Simulation summary

niobium carbide (Nb3C2) (R-3c)
functional: GGA-PBEsol
remark: without LO-TO splitting
top zone-centre optical mode: 672 cm^-1